Simulation summary

Formula, Symmetry, System, Functional, Remark, Result
Co_2 cluster on α-cristobalite SiO2(101) functionalized with Cl at 4.9 per nm², -, "lowest-energy structure found, unreacted with the surface", rev-vdW-DF2, the same calculation in r2SCAN+rVV10 missed its lab check; an atom lies within the surface; includes the cost of raising sunken adatoms to the surface; rests on an intact structure that is metastable against reacting with the surface, binding energy per atom against isolated adatoms (positive if bound) 0.56 eV; energy to detach one atom as an isolated adatom 1.11 eV
gaseous NbCl5(thf)⁺, -, "doublet, cation of: pentachloro(tetrahydrofuran)niobium", ωB97X-D3(BJ), -, zero-point energy 3.473 eV
AlTi2N, P6_3/mmc, "calcium diffusion by exchange with a vacancy, substituting for Al, as a complex with a vacant Al site", PBEsol on r2SCAN geometries, the same calculation in r2SCAN missed its lab check; diffusion in real samples may be far faster, activation energy of diffusion with equilibrium vacancies (against bulk Al) 3.73 eV
elemental silicon-I, -, "defect pair of a tellurium substitutional and a gold substitutional (TeSi–AuSi), charge 0, spin 1/2, about Cs symmetry, nucleus: Au with 3 Si at 2.35 to 2.38 Å and 1 Te at 2.75 Å, part of the defect and with the most spin", HSE, "transition-metal guests' couplings missed their lab check; the orbital term is left out, and may be large", isotropic ¹⁹⁷Au hyperfine coupling a -45.3 MHz; axial ¹⁹⁷Au hyperfine coupling b (A∥ = a + 2b) 20.6 MHz
"amorphous mixed oxide of indium, gallium and zinc in the atomic proportions 5:1:6", -, "In atom (bonded to 5 O; to 6 O without the defect; 2.40 Å from the defect) at an O vacancy (charge +2; the missing O was bonded to 3 In; nearest metals In at 2.1 Å, In at 2.3 Å, In at 2.4 Å, In at 3.0 Å and In at 3.2 Å)", r²SCAN, "such values missed their lab check, which had only other elements; a learned potential made the glass", quadrupole coupling C_Q of ¹¹⁵In 200 MHz; field-gradient asymmetry η 0.27
"thermal ALD of ZrAl3 on Al-terminated D023-ZrAl3(110) from ZrCpCl3, then AlCl3, then H2", -, "doses: 10 Pa for 2 s then 100 Pa for 10 s then 100 Pa for 10 s, with 5 s purges", a mean-field microkinetic model on r2SCAN+rVV10//rev-vdW-DF2 (worse than guessing on published processes), "this model missed its lab check; the model has no sink for the precursor's carbon, so any that stays limits growth; no growth of ZrAl3, with solid ZrC favoured; that may be false, as this functional puts deposition too far uphill", net Al growth per cycle (200 °C) 0.00 atoms/nm²; net Zr growth per cycle (200 °C) 0.00 atoms/nm²; net Al growth per cycle (300 °C) -0.12 atoms/nm²; net Zr growth per cycle (300 °C) -0.041 atoms/nm²
the reaction 1/2 [ScCl3]2(g) + 5/4 SiH3Cl(g) → ScSi(s) + 1/4 SiHCl3(g) + 7/2 HCl(g), -, -, ωB97M(2) with measured sublimation enthalpies and rev-vdW-DF2's formation energy of the solid, the same calculation in ωB97M-V missed its lab check, reaction enthalpy at 298 K 3.60 eV
Ga-Zn-O in the amorphous phase (Ga:Zn at. ratio 1:2), -, "O atom (bonded to 4 Zn; 3.06 Å from the defect) at interstitial H (charge -1; as H on metal; nearest metals Zn at 1.6 Å, Zn at 1.7 Å, Zn at 2.9 Å, Zn at 3.1 Å and Ga at 3.2 Å)", HSE06 on r2SCAN geometries, "such values missed their lab check; a learned potential made the glass; usually not the lowest form at this charge; the sign means little, as η is near 1", quadrupole coupling C_Q of ¹⁷O 2.57 MHz
"hydroxylated α-Al2O3(0001), with 15.3 bridging OH per nm²", -, "band of the antisymmetric C-H stretch of CH3 bonded to Si (6 modes per cell) at the reacting site before the step O-SiMe3* + TiCl4 → O-TiCl3* + SiMe3Cl (earlier: SiMe3(NMe2) binds at O-H and loses NMe2 as HNMe2), 1.4 nm² cell", r2SCAN+rVV10, such values missed their lab check in r2SCAN+rVV10, harmonic wavenumber of the band's lowest mode 3071 cm-1; harmonic wavenumber of the band's highest mode 3098 cm-1
"TiN/o-Hf0.5Zr0.5O2/TiN stack in short circuit ((001)-oriented Pca2_1 film, Ti-terminated (111) electrodes)", -, "8 cation planes thick, ordered alloy, rock-salt TiN strained to fit the film, abrupt single-domain model, polarization counted from cubic fluorite, with La in place of all the outermost cations and 1/2 O removed for each outermost cation at its top interface, polarized toward the top interface, planes counted from the interface that the polarization points away from", r2SCAN+rVV10, not checked against measurements, mean cation Bader charge in cation plane 1 2.21 e; mean cation Bader charge in cation plane 2 2.67 e; mean cation Bader charge in cation plane 3 2.67 e; mean cation Bader charge in cation plane 4 2.67 e; mean cation Bader charge in cation plane 5 2.67 e; mean cation Bader charge in cation plane 6 2.67 e
"amorphous mixed oxide of indium, gallium and zinc in the atomic proportions 3:1:2", -, "In atom (with a share of the trapped electrons; neighbours O at 2.12, 2.14, 2.30 and 2.37 Å; nearest metal In at 2.87 Å; 1.69 Å from the defect) at an O vacancy with one H 4.0 Å away (charge -1; as H on metal; the missing O was bonded to 2 In and 2 Zn; the metals nearest to the vacant site are In at 1.3 Å, In at 1.7 Å, In at 2.8 Å, Zn at 3.8 Å and Ga at 3.8 Å)", r2SCAN ΔSCF, "not checked against measurements; a learned potential made the glass; metals trap two of the electrons, and in HSE06 such forms are almost never as stable as charge +1; without the cell's charged background, about 0.2 eV higher per unit of positive charge", core-level In 3d binding-energy shift (relative to its element's mean in the defect-free film) -0.34 eV
h-boron nitride, P6_3/mmc, "defect pair of a nitrogen antisite on the boron site and a boron antisite on the nitrogen site (NB–BN), at the measured lattice, charge 0, atom: B with 2 N at 1.34 to 1.44 Å and 1 B at 1.67 Å, 1.1 Å from the defect", r2SCAN ΔSCF, "such values missed their lab check, which had only other elements", core-level B 1s binding-energy shift (relative to the perfect crystal) -1.73 eV; initial-state part of the B 1s shift (relative to the perfect crystal) -1.45 eV; final-state (screening) part of the B 1s shift (relative to the perfect crystal) -0.28 eV
"hydrogenated amorphous silicon, with 10% H (modelled as H12Si108)", -, "reaction Si-Si + CH3OH → Si-OCH3 + H-Si of one molecule with one Si-Si bond, at one 2.47 Å bond picked for a low transition state, with the attacked Si bonded to 4 Si, and the leaving Si to 4 Si at angles of 102°, 104° and 135° to the bond", rev-vdW-DF2 on r2SCAN+rVV10 geometries, the same calculation in r2SCAN+rVV10 missed its lab check on reaction energies; a learned potential made the glass; some cells of the glass have a lower form, "reaction energy (from the free gas and the empty glass, negative if favourable) -0.12 eV"
PtSe2-supported ZrSSe layer (S-Zr-Se bottom to top) in AbC AbC registry, -, "sites labeled bottom to top, uppercase for anions and lowercase for cations, strained to the same lattice parameter", optB86b-vdW, not checked against measurements, valence band maximum relative to the vacuum above -5.780 eV; conduction band minimum relative to the vacuum above -5.356 eV
diamond (carbon), -, "sodium substitutional (NaC), charge 0, spin 3/2, about Td symmetry, nucleus: C with 4 C at 1.48 to 1.55 Å, 1.48 Å from the atom with the most spin, mean of 12 alike", HSE, -, isotropic ¹³C hyperfine coupling a -7.41 MHz; axial ¹³C hyperfine coupling b (A∥ = a + 2b) 0.51 MHz; net spin on the atom (in its Voronoi cell) -0.002 electrons; net s spin on the atom (in its PAW sphere) -0.003 electrons; net p spin on the atom (in its PAW sphere) -0.011 electrons
the aqueous half-reaction [VOCl2(OH)(H2O)]⁻ + H2O + H⁺ + e⁻ ⇌ [VCl2(OH)2(H2O)2]⁻, -, -, r2SCAN-D4/SMD//B3LYP-D4 with 12 explicit outer waters, the method's mean absolute error on like measurements is 0.30 V, standard reduction potential vs SHE 0.12 V
wurtzite gallium mononitride, P6_3mc, "defect pair of an iron substitutional on gallium and a beryllium substitutional on gallium (FeGa–BeGa), charge 0, spin 3, about C1 symmetry, nucleus: Ga with 4 N at 1.95 Å, 3.17 Å from the atom with the most spin", HSE, a state with opposed spins is lower; not HSE06's ground state, quadrupole coupling eQVzz/h of ⁶⁹Ga 3.17 MHz; field-gradient asymmetry η 0.02; net spin on the atom (in its Voronoi cell) 0.009 electrons; net s spin on the atom (in its PAW sphere) 0.002 electrons; net p spin on the atom (in its PAW sphere) 0.004 electrons; net d spin on the atom (in its PAW sphere) 0.003 electrons
Ga-site vacancy close to the HfO2/GaN(0001) interface, -, "d = 4.2 Å from interface 2 into GaN, (000-1) N-face of GaN abutting HfO2, NN: 4 N", HSE, one site in one model; the defect moves or rebonds away from this site, "net spin moment (charge state +2) 1 μB; shortest distance across the vacancy, N-N (charge state +2) 1.42 Å; largest Hirshfeld spin of one atom, on N (charge state +2) 0.58 μB"
"amorphous mixed oxide of indium, gallium and zinc in the atomic proportions 2:1:1", -, "O atom (of a hydroxyl; neighbours Zn at 2.06 Å (which has 4 O), In at 2.23 Å (5 O), In at 2.42 Å (6 O); H at 0.978 Å; 0.98 Å from the defect) at interstitial H (charge +1; as a hydroxyl; nearest metals Zn at 2.5 Å, In at 2.7 Å, In at 2.8 Å, In at 3.2 Å and In at 3.2 Å), broadened by 1 eV, energy scale aligned to the experimental peak of ZnO", LAK with a full core hole on r2SCAN geometries, not checked against measurements; a learned potential made the glass, peak cross-section of the O K-edge absorption (the only peak) 1.51 Mb
Mo(110) (clean surface), -, "C atom (bonded to 3 H and C; one of 3 alike) of intact adsorbed (3-aminopropyl)triethoxysilane, adsorbed at a surface density of 0.65 × 10¹⁴ per cm²", RPBE ΔSCF on r2SCAN+rVV10 geometries, "its lab check passed, but had no case like this; the hole is probably overscreened in this small cell", "core-level C 1s binding energy (from the Fermi level, calibrated to one measured line) 285.67 eV"
bare monoclinic-phase HfO2 (001) substrate, -, "Si atom (in C4H13N2Si; bonded to H and 2 N, and to O of the surface) of reacted SiH(NMe2)3 (split into C4H13N2Si (on Hf and O) and C2H6N (on Hf)), adsorbed at a surface density of 0.95 × 10¹⁴ per cm²", HSE06 ΔSCF on r2SCAN+rVV10 geometries, "not checked against measurements; the surface is metastable, as it has a lower form; other products may be lower", core-level Si 2p3/2 binding-energy shift (relative to Si bonded to H and 3 N in gaseous SiH(NMe2)3) 0.58 eV
otherwise clean GaAs(110) under +3.0% in-plane strain, -, "reaction H* + H* → H2(g) (recombinative desorption) at two bonded surface atoms (Ga-H and As-H), 1.44 nm² slab cell", RPBE//r2SCAN+rVV10, not checked against measurements, "reaction energy (to the separated products) -0.12 eV; reaction energy (to the adsorbed products, before desorption) -0.07 eV; desorption energy of the gaseous product -0.05 eV"
Cu(110) (clean surface), -, "C atom (in C3H9Si; bonded to 3 H and Si; one of 3 alike) of the adsorbed product of the step SiMe3(NMe2) → SiMe3* + NMe2*, adsorbed at a surface density of 0.93 × 10¹⁴ per cm²", PBEsol ΔSCF on r2SCAN+rVV10 geometries, "its lab check passed, but had no case like this; the product may have lower forms", "core-level C 1s binding energy (from the Fermi level, calibrated to one measured line) 283.75 eV"
cation-codoped polar orthorhombic HfO2 containing Sc (12.5% of cation sites) and W (6.25% of cation sites), -, "stress-free, Hf26Sc4W2O64 SQS supercell, one configuration", r2SCAN+rVV10, -, volume per cation site 32.94 Å³; mean polar displacement of the anions from their fluorite sites 0.272 Å
amorphous In-Ga-Zn oxide (In:Ga:Zn = 1:4:1), -, "O atom (bonded to 1 In and 2 Ga; 3.50 Å from the defect) at interstitial H (charge -1; as a hydroxyl; nearest metals Ga at 2.4 Å, Ga at 2.5 Å, In at 2.5 Å, Ga at 3.3 Å and Ga at 3.5 Å)", r²SCAN, "such values missed their lab check; a learned potential made the glass; the structure isn't a minimum in HSE06; metals trap two of the electrons, and in HSE06 such forms are almost never as stable as charge +1; includes a lasting rearrangement of the glass", quadrupole coupling C_Q of ¹⁷O 5.50 MHz; field-gradient asymmetry η 0.22
adsorbed Al(C2H5)3 on Me-amd-precovered (2.5 nm⁻²) Al/Sc-terminated Al3Sc(111), -, "2.03 nm² cell, Me-amd: N,N'-dimethylacetamidinate", rev-vdW-DF2, "the layer rearranges into a higher form than its reference, and a lower one may exist", net Bader charge on the adsorbate -0.34 e; work function change on adsorption 0.25 eV; highest harmonic wavenumber of the adsorbate 2997 cm-1
monoclinic gallium sesquioxide, -, "palladium substitutional on gallium (PdGa), Ga site surrounded by 6 O atoms averaging 2.00 Å away, m_tot(q = +1) = 0 μB, m_tot(q = 0) = 1 μB", HISS, such values missed their lab check, emission width at 0 K (electron capture at charge +1) 0.61 eV
interstitial hydrogen near the interface of amorphous SiO2 on (-201) β-Ga2O3, -, "on the a-SiO2 side, 1.6 Å from interface 2, bonds: 1 O at charge +1, 1 Ga at charge -1", HSE, one site in one model, "net spin moment (charge state -1) 0.00 μB; length of the H atom's shortest bond, to Ga (charge state -1) 1.525 Å; intrinsic atomic orbital (IAO) charge of the H atom (charge state -1) -0.12 e"
van der Waals heterostructure of monolayer PtS2 on polar monolayer Ga2Te3 (α-In2Se3 structure), -, "2×2 PtS2 on the tetrahedral side of a √3×√3 polar layer strained to match, 30° twist, P toward PtS2", HSE06 on r2SCAN+rVV10 geometries, not checked against measurements, conduction band offset (PtS2's edge minus the polar layer's) -0.367 eV; conduction band edge of PtS2 relative to the vacuum below the polar layer -5.136 eV
WS2, P63/mmc, "2H polytype, in shear on (0001) along [1-100], other stresses relaxed", r2SCAN+rVV10, -, volume change (at 5.7% shear strain) 0.7 %; volume change (at 6.1% shear strain) 0.7 %; volume change (at 7% shear strain) 0.9 %
carborundum, F-43m, "B substituting for Si at the C core of a 90° Shockley partial, Burgers vector 1/6⟨112⟩, line along ⟨110⟩, glide plane (111), core structure: glide set, with the double-period reconstruction, one defect per 12.3 Å of line", r²SCAN, -, "distance from B to its nearest atom (in the bulk, charge -1) 1.77 Å; Löwdin charge of B (in the bulk, charge -1) 0.10 e"
"silicon nitride wet-etch step in which water, aided by H3PO4, cleaves the Si-N bond of the model cluster Si(NH2)3-N(SiH3)2 in aqueous solution", -, "1 M etchant, 3 more waters treated explicitly, associative channel", LC-ωPBE-D3(BJ)/SMD//B3LYP-D4, "this method missed its lab check; in ωB97M-V/SMD it lies below a neighboring minimum, so is no barrier from that side", "Gibbs energy of the fifth transition state relative to the separated reactants (H transfer, 25 °C) -62.2 kJ/mol"